| Formula | System | Functional | Remark | Result |
|---|---|---|---|---|
| freestanding polar orthorhombic (Pmn2_1) HfO₂ (011) slab with 5 cation layers | indexed on a 3.4 × 5.1 × 3.8 Å cell, with 2 × (O replaced by 2 F) on each face per 43 Å² cell, faces named by its polarization as cut | r²SCAN+rVV10 | not checked against measurements; the film left that phase as it relaxed, and what it became depends on the search | slab excess energy over the bulk crystal and isolated HF and H₂O at 0 K, divided by the combined area of both faces -0.273 J m-2; relative energy ΔE with the bulk m-phase (P21/c) and isolated HF and H₂O at 0 K as reference states 35.9 meV per cation; vacuum-level shift on going from the negatively to the positively polarised face 0.00 eV |
| substrate-free ZrO₂ film with a thickness of 6 cation layers, cut parallel to the (001) plane of the polar Pca21 crystal | polar c axis, 1 HCl adsorbed on each surface per 27 Å² cell, surfaces labeled by the as-cut polarization | PBEsol on r²SCAN+rVV10 geometries | not checked against measurements; the film left that phase as it relaxed, and what it became depends on the search | slab energy in excess of the bulk crystal and free HCl at 0 K, divided by the total area of both surfaces 0.232 J m-2; energy with respect to the bulk monoclinic (P21/c) phase and isolated HCl at 0 K 116.6 meV per cation |
| a free-standing (101) film of 8 cation layers cut from polar orthorhombic (Pca21) Hf0.5Zr0.5O2 | polar axis c, Hf and Zr in alternate planes, with 1 × (O replaced by 2 Cl) on each face per 37 Å² cell | PBEsol on r²SCAN+rVV10 geometries | not checked against measurements; includes the effect of the field from its faces' net charge; it may have no barrier to the lower form; only metastable | slab excess energy over the bulk crystal and isolated HCl and H₂O at 0 K, divided by the combined area of both faces 0.766 J m-2; relative energy ΔE with the bulk m-phase (P21/c) and isolated HCl and H₂O at 0 K as reference states 275.3 meV per cation |
| isolated ZnO(0001) slab of 6 cation planes built from the P6_3mc wurtzite phase | 4 each of F⁻ and H⁺ adsorbed on the positive and negative surfaces, respectively, per 2×2 cell of 36 Å² | r²SCAN+rVV10 | not checked against measurements; the relaxation didn't fully converge; unsure, as the film's gap is nearly or fully closed in r2SCAN+rVV10; without spin, though a triplet is lower in r2SCAN+rVV10; includes the effect of the field from its faces' net charge | slab energy in excess of the bulk crystal and free HF at 0 K, divided by the total area of both surfaces 1.015 J m-2; energy relative to bulk wurtzite (P63mc) and isolated HF at 0 K 191.0 meV per cation |
| isolated GaN(0001) slab of 6 cation planes built from the P6_3mc wurtzite phase | 2 each of Cl⁻ and H⁺ adsorbed on the positive and negative surfaces, respectively, per 2×2 cell of 35 Å² | r²SCAN+rVV10 | not checked against measurements; unsure, as the film's gap is nearly or fully closed in r2SCAN+rVV10; includes the effect of the field from its faces' net charge | slab energy in excess of the bulk crystal and free HCl at 0 K, divided by the total area of both surfaces 0.932 J m-2; energy relative to bulk wurtzite (P63mc) and isolated HCl at 0 K 170.3 meV per cation; adsorption energy ΔE_ads of HCl on the bare slab, normalized per pair of surface charges added (negative if stabilizing) -5.645 eV |